Relaxed structures from a DFT study of an O vacancy near the interface of HfSiO4 on Si(001)

They can include metastable forms and reference structures, such as a clean host or a free molecule. Learned potentials proposed many of the starting structures, and made any amorphous part.

A periodic cell (H8Hf38O175Si246), relaxed in HSE06:
467
Lattice="10.8885 10.8885 0 -10.8885 10.8885 0 -1.2979 0.0441 32.6726" pbc="T T T"
O 1.195 3.939 0.105
O 3.601 6.825 0.095
O 1.195 14.83 0.106
O 3.601 17.712 0.102
O -1.632 12.321 0.167
O 9.255 12.321 0.167
Si 4.829 5.776 0.439
Si 4.828 16.663 0.446
Si 0.248 5.231 0.475
Si -5.262 10.251 0.459
Si 5.626 10.252 0.459
Si 0.246 16.119 0.479
Si -3.46 8.665 0.649
Si -2.775 13.395 0.635
Si 8.113 13.395 0.639
Si 2.552 7.932 0.729
Si 7.429 8.667 0.65
Si -0.532 11.238 0.711
Si 10.356 11.239 0.714
Si 2.552 18.819 0.734
Si 2.277 2.891 0.77
Si 2.278 13.78 0.771
Si -1.562 4.19 1.744
Si -1.564 15.077 1.744
Si -4.438 6.88 1.805
Si 6.449 6.881 1.804
Si -4.399 12.137 1.769
Si 6.489 12.137 1.772
Si 3.848 4.16 1.912
Si -7.043 9.532 1.865
Si 3.846 9.532 1.866
Si -1.701 9.583 1.904
Si 9.186 9.584 1.906
Si 3.847 15.047 1.917
Si 1.043 1.42 2.067
Si 1.107 6.737 2.07
Si 1.044 12.307 2.066
Si 1.106 17.624 2.073
Si -2.999 5.5 3.103
Si -2.999 16.389 3.103
Si -0.327 8.185 3.237
Si -8.415 10.89 3.245
Si 2.475 10.891 3.248
Si -5.69 13.582 3.159
Si 5.198 13.581 3.164
Si -0.328 19.074 3.238
Si -0.309 2.859 3.304
Si -5.762 8.158 3.292
Si 5.127 8.159 3.295
Si -3.032 10.93 3.294
Si 7.855 10.931 3.297
Si -0.309 13.746 3.303
Si 2.511 5.439 3.394
Si 2.51 16.327 3.397
Si -4.322 14.984 4.506
Si 6.567 14.984 4.508
Si -1.694 6.829 4.576
Si -4.387 9.544 4.628
Si 1.084 9.534 4.583
Si 6.502 9.545 4.633
Si -7.075 12.284 4.584
Si -1.664 12.328 4.614
Si 3.814 12.283 4.59
Si 9.225 12.329 4.617
Si -1.694 17.718 4.577
Si 1.084 20.423 4.582
Si 1.085 4.115 4.694
Si 3.824 6.838 4.71
Si 1.084 15.003 4.695
Si 3.824 17.727 4.709
Si -0.27 0.045 5.928
Si -0.272 10.933 5.928
Si 2.45 2.721 5.989
Si -3.009 2.785 5.97
Si -5.666 5.439 5.952
Si -0.309 5.503 5.972
Si -3.021 8.181 5.974
Si 2.425 8.209 6.001
Si 7.869 8.181 5.977
Si -5.739 10.925 5.97
Si 5.151 10.926 5.979
Si 2.449 13.612 5.992
Si -3.009 13.672 5.968
Si -5.666 16.326 5.952
Si -0.308 16.392 5.973
Si 2.426 19.099 5.999
Si -1.646 4.13 7.345
Si 1.054 6.85 7.332
Si -1.635 9.566 7.287
Si 9.258 9.566 7.29
Si -9.808 12.257 7.343
Si -4.369 12.293 7.309
Si 1.077 12.258 7.343
Si 6.524 12.298 7.318
Si -7.062 14.993 7.306
Si -1.646 15.018 7.342
Si 3.827 14.997 7.308
Si 1.057 17.74 7.332
Si -4.355 6.813 7.352
Si -7.096 9.575 7.35
Si 3.79 9.573 7.355
Si -4.354 17.699 7.352
Si 2.447 5.477 8.646
Si -3.003 10.918 8.648
Si -0.279 2.752 8.691
Si -2.995 5.475 8.73
Si -5.731 8.193 8.697
Si -0.292 8.219 8.678
Si 5.158 8.189 8.697
Si -8.451 10.92 8.727
Si 2.431 10.921 8.728
Si 7.896 10.92 8.653
Si -5.713 13.648 8.678
Si -0.282 13.642 8.692
Si 5.175 13.657 8.683
Si -2.993 16.36 8.729
Si 2.45 16.372 8.65
Si -0.284 19.11 8.68
Si -1.657 1.384 10.04
Si 1.11 4.123 10.024
Si 3.776 6.825 10.045
Si -4.345 9.564 10.038
Si 6.548 9.563 10.032
Si -7.06 12.301 10.04
Si -1.672 12.273 10.03
Si 3.826 12.304 10.036
Si 1.111 15.015 10.021
Si -1.63 17.755 10.048
Si -4.377 4.117 10.079
Si -7.111 6.837 10.053
Si -1.636 6.869 10.053
Si -9.815 9.544 10.071
Si 1.06 9.543 10.067
Si -4.374 14.992 10.071
Si -3.035 2.716 11.42
Si -5.743 5.503 11.428
Si -0.251 5.501 11.366
Si -8.454 8.191 11.448
Si -3.002 8.209 11.433
Si 2.424 8.18 11.428
Si -11.183 10.912 11.4
Si -5.699 10.94 11.393
Si -0.324 10.91 11.388
Si 5.188 10.938 11.381
Si -3.036 13.601 11.427
Si -8.391 13.681 11.393
Si 2.497 13.685 11.389
Si -5.745 16.368 11.413
Si -0.244 16.394 11.367
Si -2.993 19.096 11.422
Si 1.106 12.281 12.628
Si -1.642 4.135 12.655
Si -7.045 9.584 12.741
Si 3.835 9.57 12.709
Si -9.756 12.281 12.663
Si -1.632 15.022 12.652
Si 1.07 6.818 12.813
Si -4.394 6.872 12.792
Si -1.669 9.577 12.817
Si 6.49 12.258 12.84
Si -7.057 15.016 12.834
Si 3.832 15.028 12.829
Si -4.388 17.737 12.754
Si 1.077 17.709 12.824
Si -1.648 20.46 12.803
Si -4.4 12.257 12.857
Si -0.234 2.774 13.919
Si -0.224 13.665 13.919
Si -3.032 5.42 14.039
Si 2.448 10.941 13.996
Si -3.021 16.314 14.025
Si 5.173 8.258 14.128
Si -8.397 10.962 14.06
Si 2.467 5.49 14.193
Si -0.32 8.186 14.156
Si -5.708 8.304 14.19
Si -3.054 10.881 14.242
Si 7.849 10.876 14.204
Si 5.156 13.649 14.238
Si 2.474 16.384 14.207
Si -0.306 19.08 14.168
Si -5.733 13.644 14.259
Si -1.579 1.465 15.279
Si -1.57 12.358 15.278
Si 1.044 4.063 15.398
Si -1.807 6.85 15.423
Si -9.724 9.585 15.403
Si 1.156 9.569 15.383
Si 1.062 14.938 15.41
Si -1.79 17.724 15.424
Si -7.026 6.898 15.548
Si 3.861 6.884 15.526
Si 3.673 12.28 15.496
Si -4.269 14.988 15.546
Si -4.28 4.091 15.565
Si -7.173 12.3 15.604
Si 6.525 9.5 15.671
Si -4.385 9.572 15.786
Si -0.51 5.32 16.57
Si -11.019 11.106 16.584
Si -0.127 11.093 16.572
Si -0.503 16.188 16.576
Si -5.258 5.896 16.7
Si -5.259 16.778 16.684
Si -2.531 2.979 16.791
Si -8.146 8.544 16.832
Si 2.741 8.53 16.81
Si 4.895 10.791 16.815
Si -2.539 13.867 16.779
Si -3.565 7.572 16.887
Si 2.012 13.335 16.873
Si -8.894 13.368 16.875
Si -3.56 18.442 16.87
Si -5.976 10.891 17.092
O -1.527 4.212 17.229
O -1.523 15.082 17.239
O -10 12.19 17.345
O 0.901 12.162 17.336
O 3.846 9.644 17.509
O -7.058 9.642 17.591
H -0.908 10.346 17.588
H -0.908 21.247 17.601
O 0.312 6.188 17.662
O 0.306 17.063 17.669
O -2.685 2.062 18.098
H -5.635 5.531 18.087
O 5.352 11.695 18.108
O -2.759 12.946 18.078
H -5.639 16.409 18.068
O -8.827 8.184 18.273
O 2.092 8.189 18.27
O -8.545 13.897 18.358
O 2.366 13.856 18.36
O -3.248 7.524 18.493
O -3.264 18.43 18.481
Hf 0.597 7.153 19.303
Hf 0.573 18.043 19.307
Si -6.124 11.815 19.395
O -7.776 11.499 19.55
O 3.149 11.521 19.617
Si 4.778 11.877 19.604
O -0.968 8.543 19.756
O -11.227 11.323 19.823
O -0.338 11.324 19.811
O -0.991 19.438 19.76
Hf -7.712 9.389 19.87
Hf 3.204 9.4 19.886
Hf -2.072 12.601 19.926
Hf -2.064 1.719 19.955
O -1.063 5.874 20.01
Hf -9.37 12.968 19.957
Hf 1.517 12.98 19.976
O -5.821 13.285 20.022
O -1.092 16.761 19.996
O -6.753 7.707 20.07
O 4.153 7.713 20.081
O -0.128 14.131 20.13
O -0.117 3.241 20.161
O -3.412 11.265 20.235
O 5.079 13.323 20.227
O -6.547 15.907 20.207
O 4.323 15.922 20.249
O 1.959 6.235 20.313
O -9.642 9.194 20.325
O 1.271 9.213 20.308
O 7.49 11.278 20.304
O 1.932 17.123 20.316
Hf -2.657 18.175 20.346
O -2.559 3.638 20.447
Hf -2.639 7.276 20.355
O -5.706 10.506 20.363
O -2.57 14.513 20.433
Si -0.231 9.831 20.481
O 5.192 10.525 20.468
Si -0.246 20.718 20.494
Si -1.168 4.378 20.724
Si 3.53 6.338 20.717
Si -1.181 15.263 20.704
Si 3.5 17.244 20.726
Si -6.61 14.446 20.904
O -8.145 14.005 21.05
Si 4.235 14.496 21.004
O 2.696 14.048 21.088
O -3.304 8.984 21.235
O 7.586 8.979 21.264
Si -4.297 10.352 21.376
Si 6.613 10.353 21.439
O -3.846 17.109 21.638
O -3.841 6.226 21.655
O -9.518 11.825 21.869
O 1.377 11.821 21.871
O 3.163 9.747 22.045
O -7.734 9.75 22.032
O -0.621 9.885 22.04
O -1.575 1.647 22.104
O -1.579 12.513 22.069
O -0.638 20.783 22.054
O -0.935 4.729 22.296
O 3.648 6.542 22.296
O -7.284 6.572 22.303
O -1.61 7.356 22.341
O -0.931 15.606 22.276
O -1.603 18.233 22.331
O -5.928 14.682 22.397
O 4.894 14.757 22.495
O -5.175 9.24 22.552
O 5.73 9.228 22.603
O -4 11.451 22.589
Si -8.245 11.166 22.694
Si 2.652 11.168 22.703
O 6.905 11.44 22.656
O -7.076 12.21 22.917
O 3.809 12.23 22.931
Si -2.887 12.53 23.087
Si 8.004 12.546 23.121
Si -1.242 6.033 23.216
Hf -3.564 8.009 23.163
Si -1.234 16.907 23.201
Hf -3.545 18.877 23.186
Hf -4.34 5.035 23.322
Hf -6.775 8.191 23.31
Hf 4.13 8.167 23.32
Hf -11.09 11.272 23.301
Hf -0.199 11.259 23.292
O -3.539 13.978 23.349
Hf -4.333 15.903 23.284
O -3.563 3.099 23.36
O 5.74 6.946 23.882
O -5.163 6.969 23.873
O -2.649 5.891 24.048
O -8.817 7.979 24.018
O 2.082 7.97 24.011
O -2.645 16.763 24.026
O -9.064 10.879 24.077
O 1.827 10.879 24.08
Hf -6.321 13.558 24.147
O 0.029 6.185 24.174
Hf 4.555 13.568 24.194
O 0.035 17.06 24.162
O -2.004 11.849 24.314
O 8.893 11.873 24.347
O -3.062 9.124 24.645
O 7.849 9.112 24.659
Si 1.333 6.806 24.872
O -0.252 10.009 24.936
Si 1.327 17.696 24.873
O -0.253 20.91 24.946
O -5.212 12.208 24.992
O 5.668 12.206 25.016
O -5.274 15.261 25.12
O -5.274 4.381 25.159
O 2.424 5.65 25.204
O -6.938 9.196 25.163
O 3.955 9.189 25.168
O 2.421 16.546 25.218
O -7.871 14.003 25.294
O 3 14.004 25.328
Hf -9.168 9.426 25.711
Hf 1.729 9.424 25.71
Hf -2.043 10.299 25.783
Hf 8.846 10.308 25.795
Si 2.528 4.371 26.189
O 0.955 7.671 26.184
Si 2.518 15.273 26.21
O 0.939 18.562 26.182
Si -4.985 11.988 26.552
Si 5.899 11.986 26.575
Si -6.385 9.278 26.689
Si 4.505 9.271 26.694
O 1.08 4.247 26.927
O -3.46 11.542 26.902
O 7.427 11.55 26.919
O -1.077 12.05 26.946
O 1.066 15.153 26.94
O -1.078 1.164 26.961
O -5.861 10.75 27.046
O -5.259 8.181 27.073
O 5.631 8.172 27.073
O 5.034 10.738 27.065
Hf -5.184 4.422 27.206
O -9.709 10.63 27.197
O 1.185 10.637 27.184
Hf -5.181 15.311 27.172
O -5.241 13.387 27.282
O 5.628 13.383 27.303
O -1.919 9.161 27.401
O -7.293 15.484 27.421
O 3.583 15.492 27.444
O -1.92 20.061 27.415
O -7.747 9.114 27.526
O 3.141 9.11 27.528
O -3.269 4.715 27.734
O -3.27 15.61 27.719
Si -10.697 11.653 27.822
Si 0.193 11.656 27.81
O -9.774 12.889 28.402
O 1.111 12.892 28.399
O -5.719 6.143 28.637
Si 5.78 7.645 28.623
Si -5.11 7.652 28.622
O -5.712 17.023 28.631
Hf -2.496 11.974 28.662
Hf 8.395 11.977 28.676
Hf 0.593 4.087 28.768
Hf 0.585 14.975 28.779
O -1.327 3.203 28.874
Si -2.426 8.882 28.899
O -1.334 14.092 28.864
Si -2.429 19.776 28.911
Si -2.248 4.591 28.98
O -3.527 7.682 28.993
Si -2.254 15.481 28.969
O -3.526 18.573 28.999
O -0.927 5.598 29.061
O -7.368 11.723 29.075
O 3.514 11.72 29.076
O -0.933 16.486 29.064
O -11.49 11.18 29.188
O -0.602 11.178 29.174
O -3.051 10.259 29.459
O 7.834 10.263 29.475
O 1.61 5.705 29.636
O 4.881 8.546 29.594
O -6.004 8.557 29.594
Si -8.597 12.573 29.58
Si 2.287 12.573 29.581
O -5.643 14.688 29.551
O 5.251 14.702 29.557
O 1.603 16.593 29.649
Hf 3.679 5.03 29.699
Hf -7.554 9.774 29.685
Hf 3.336 9.77 29.685
Hf 3.671 15.922 29.707
O -1.101 8.495 29.823
O -3.717 12.956 29.777
O 7.171 12.963 29.784
O -1.104 19.387 29.832
O -9.291 8.779 29.933
O 1.597 8.78 29.929
O -8.493 14.188 29.879
O 2.393 14.186 29.885
O -3.164 4.547 30.324
O -3.172 15.432 30.311
Si -4.337 3.398 30.432
Hf 0.167 7.005 30.401
Si -4.34 14.278 30.423
Hf 0.16 17.895 30.408
O -9.327 11.553 30.614
O 1.552 11.555 30.615
Hf 0.171 10.095 30.744
Hf -10.712 10.095 30.752
O 3.96 5.385 31.59
O -7.046 10.257 31.583
O 3.842 10.257 31.583
O 3.958 16.27 31.598
O -0.941 6.092 31.738
O -0.949 16.98 31.742
H -4.328 8.309 31.955
H 6.562 8.312 31.956
O -4.756 14.074 31.962
O 6.13 14.079 31.968
O 0.408 8.419 32.06
O -11.925 10.784 32.08
O -1.041 10.783 32.073
O 0.407 19.304 32.064
H -9.219 13.123 32.341
H 1.672 13.126 32.342
